| Compound | Space group | System | Functional | Remark | Result |
|---|---|---|---|---|---|
| tetragonal Nb5Sb4 | I4/m | r2SCAN-relaxed structure | LAK + Boltzmann transport with a constant mean free path | not checked against measurements | transverse orbital magnetoresistance Δρ/ρ (averaged over three axes, with field times mean free path at 100 T nm) 3.7 %; transverse orbital magnetoresistance Δρ/ρ (averaged over three axes, with field times mean free path at 1000 T nm) 91 %; longitudinal orbital magnetoresistance Δρ/ρ (averaged over three axes, with field times mean free path at 100 T nm) 3.0 %; longitudinal orbital magnetoresistance Δρ/ρ (averaged over three axes, with field times mean free path at 1000 T nm) 56 % |
| cubic Al | Fm-3m | (111) cleavage through a layer of interstitial H, 29.04 H atoms/nm² (2 per primitive in-plane cell), charge-neutral supercell, cleaved between atomic layers 2.30 Å apart | r2SCAN meta-GGA | not checked against measurements; the guests by themselves already part the crystal | change in the rigid work of separation per H atom (from the pure crystal's) -0.05 eV; peak traction (in rigid separation) 11.1 GPa; relative change in the peak traction (from the pure crystal's) -18.2 % |
| amorphous HfO2 with 6.7×10¹⁴ OH/cm² | - | reaction [C6H13S]* + HfCl4 → Cl* + [C6H13S]HfCl3 at a full inhibitor layer of hexanethiol (bound by HexSH + OH* → C6H13S* + H2O; 4.2 per nm²), less one molecule per cell,, in-plane cell area 1.19 nm² | r2SCAN+rVV10 | not checked against measurements; a lower path may exist; from a constrained structure, not a true saddle; one patch of a glass that a learned potential made; the products lie above the transition state; the top may be a constrained point on the way into the layer | transition-state energy (relative to the separated reactants) -0.51 eV |
| amorphous InGaO_x (In/Ga = 1/5) | - | Ga atom (bonded to 5 O; to 6 O without the defect; 2.45 Å from the defect) at an O vacancy holding one H (charge -1; as H on metal; the missing O was bonded to 1 In and 2 Ga; nearest metals Ga at 1.9 Å, In at 2.0 Å, Ga at 2.4 Å, Ga at 3.4 Å and Ga at 3.6 Å) | LAK on r2SCAN geometries | such values missed their lab check; a learned potential made the glass; metals trap two of the electrons, and in HSE06 such forms are almost never as stable as charge +1 | quadrupole coupling C_Q of ⁷¹Ga 24.4 MHz |